DFT results

crystal	symmetry	case	method	remark	result
barium zirconium sulfide Ba₄Zr₃S₁₀	P2₁/c, No. 14	-	r²SCAN+rVV10	-	total magnetic moment per atom 0.0 μB/atom
Al2BiAs	I-42d	-	phonons at Γ and the response to a field (r²SCAN+rVV10)	-	AMSET input static dielectric constant ε_0 13.0; effective energy of the polar optical phonons 39 meV
Cd₄GeSe₆	Cc, No. 9	-	perturbation theory (r²SCAN)	-	ion-clamped dielectric constant passed to AMSET 6.8
tantalum silicide TaSi	Pnma, No. 62	-	G0W0@r²SCAN	-	G0W0 electron lifetime at 2 eV 6.8 fs; G0W0 electron inelastic mean free path at 2 eV 2.8 nm; G0W0 electron inelastic mean free path at 5 eV 0.9 nm; quasihole lifetime at 2 eV from one-shot GW 9.0 fs; hole IMFP at 2 eV (G0W0) 4.0 nm
HfGeS₃	Pnma, No. 62	-	r²SCAN+rVV10	-	lowest optical phonon frequency at Γ 28 cm-1; ω_max(Γ) with LO–TO splitting 346 cm-1
FeCo₅Ga₂ intermetallic	R-3m, No. 166	-	DFT-r2SCAN	-	total magnetic moment per atom 1.4 μB/atom
scandium niobium carbide ScNb₃C₄	Cmmm, No. 65	-	r²SCAN, intrinsic part, bands filled at 300 K	-	r²SCAN intrinsic SHC for a spin current polarized along its flow direction 108 ħ/e S/cm; r2SCAN SHC -177 ħ/e S/cm
RbAgPS₃	C2/m, No. 12	temperature: 300	Boltzmann equation in PET-MAD, on a structure that the potential relaxed and DFT didn't	-	directionally averaged lattice contribution to the thermal conductivity at room temperature (MLFF + BTE) 0.639 W m⁻¹ K⁻¹; largest eigenvalue of the κ_l tensor at room temperature (MLIP + BTE) 1.04 W m⁻¹ K⁻¹; smallest eigenvalue of κ_lat (ML potential, phonon BTE, T = 300 K) 0.35 W m⁻¹ K⁻¹; highest-to-lowest directional ratio of lattice thermal conductivity κ_l at room temperature obtained by solving the BTE with a machine learning potential (MLP) 2.99; orientation-averaged phonon thermal conductivity at room temperature excluding phonon-isotope scattering (BTE with MLIP force constants) 0.64 W m⁻¹ K⁻¹; MLIP-BTE average phonon linewidth normalized by frequency at room temperature 4.68 %
niobium cobalt silicide NbCoSi	Pnma, No. 62	-	r²SCAN, for the best-conducting or the mean polarisation	above a zero of ε1 at 0.16 eV that is too damped to count	ħω_p of the lowest plasmon (most conductive polarisation or polarisation average) 21.42 eV
Hg2Cd	I4/mmm	-	DFT-r2SCAN	-	lowest optical phonon frequency at Γ 47 cm-1; ω_max(Γ) without LO-TO splitting 131 cm-1
InGaO2	R-3m	-	r²SCANh	-	ρ 7.20 g cm⁻³; formation energy with respect to competing phases 53 meV/atom
lithium palladium silicide Li₂Pd₂Si	I4/mmm, No. 139	-	r²SCAN+rVV10	-	ρ 6.08 g cm⁻³; formation energy with respect to competing phases 184 meV/atom; cohesive energy of the solid 3.80 eV atom⁻¹; density of states at the Fermi energy 0.34 per eV per atom
neodymium tin telluride Nd₂SnTe	I4₁/amd, No. 141	(001) surface plane	DFT-r2SCAN	-	γ_surf 0.6 J m⁻²
lanthanum bismuth iron oxide LaBi₄Fe₅O₁₅	P1, No. 1	-	r²SCAN+U	-	bulk modulus K 124 GPa
Mg3GeN3	R-3	-	DFT-r2SCAN	-	κ_L along the highest-κ direction at room temperature (r2SCAN, BTE) 5.88 W m⁻¹ K⁻¹
strontium tantalum nitride SrTa₂N₃	P6₃/mcm, No. 193	-	DFT-r2SCAN	-	bulk modulus K 233 GPa